Formula  Space group  Case  Method  Remark  Result
Hg6SSeTe4  P3m1  -  PBEsol+D3  doubtful: it includes the strain energy of another functional's geometry  formation energy -0.09 eV per atom
InLu3C  Pm-3m  -  DFT-r2SCAN  -  formation energy -0.73 eV per atom
Ti2ZrHfN4  R3m  at 3 GPa  OFR2  -  density of states within about 0.2 eV of the Fermi level 0.344 states/eV per atom
In2CuTiS4  Amm2  -  DFT (LDA)  -  density of states within about 0.2 eV of the Fermi level 0.518 states/eV per atom